formula & space group & system & measured & theory & calculated band-gap energy [eV] \\
\hline
hexagonal P2 Sc3 Ti1 & P6$_3$/mmc & P = 6 GPa & - & PBEsol+DMFT & 0.0 \\
tetragonal Ca1 Co1 P2 Rh1 & I$\bar{4}$m2 & +1.5% (100) biaxial strain & - & DFT (r2SCAN) & 0.0 \\
tetragonal Au4 W1 & I4/m & +1% [100] uniaxial strain & - & DFT (LDA) & 0.0 \\
tetragonal Au1 Cu2 Ga1 S4 & I$\bar{4}$2m & - & - & MS-PBEl & 0.0 \\
Ni3P & I-4 & +2.4% uniaxial strain along [001], other dimensions held & unstrained Ni3P (I-4): band gap = 0 eV (a metal, no gap) & DFT-PBEsol & 0.0 \\
K2Al2S3Te & C2 & - & - & N12-SX & 4.3 \\
trigonal C4 Mo1 Si2 Zr1 & P3m1 & ordered P3m1 structure with 30% unlike-atom pairs & - & mBEEF & 0.0 \\
Ti2TaV3C4 & P-3m1 & at 4 GPa & - & AM05 & 0.0 \\